Formula & Space group & Case & Functional & Remark & Result \\
\hline
NiAs-type TiAs & P63/mmc & at 2 GPa & r2SCAN+rVV10 & - & atomic volume 17 Å³ per atom \\
Sr2ScNbO6 & C2/m & +1.2% shear strain between [001] and [010] & SCAN0 & - & theoretical band-gap energy 5.6 eV \\
MgGa$_{5}$ & P$\bar{6}$2m & - & WC & - & theoretical band-gap energy 0.0 eV \\
Ba$_{2}$OsBiO$_{6}$ & R$\bar{3}$ & +1.5% uniaxial strain along [1-100] & DFT (PBEsol) & not the ground state & atomic volume 15 Å³ per atom \\
V$_{2}$NbSb & Ama2 & on the lattice of Ti2NbSb & DFT (r2SCAN) & - & average nearest-neighbor distance 2.679 angstrom; avg. NN distance at the V site (14 neighbors) 3.041 angstrom \\
PbAtI & Cm & - & hybrid DFT (HSE06) & doubtful: it includes the strain energy of another functional's geometry & mixing energy relative to PbAt$_{2}$ and PbI$_{2}$ in the P63mc structure 0.500 meV atom⁻¹ \\
InBiS$_{2}$ & R3m & - & DFT (r2SCAN) & - & θ$_{D}$^el 159.7 K \\
MgTlI$_{3}$ & P2$_{1}$/m & - & r2SCAN+rVV10 & - & formation energy from the elements -1.2 eV per atom \\
D022 TaNi$_{3}$ & I4/mmm & - & DFT (PBEsol) & - & electronic density of states near the Fermi level (within about 0.2 eV) 0.374 states/eV per atom; mean magnitude of the group velocity on the Fermi surface 4.383 10⁵ m/s \\
Na$_{2}$BaSnO$_{4}$ & I$\bar{4}$2m & - & DFT (PBEsol) & - & θ$_{D}$^el 270.0 K \\
ordered Rb$_{0.8}$K$_{0.2}$H & R$\bar{3}$m & - & DFT (r2SCAN) & doubtful & electron effective mass 0.50 m0 \\
CGeSi8 & R3m & - & DFT (PBEsol) & - & formation energy from the elements 0.2 eV per atom \\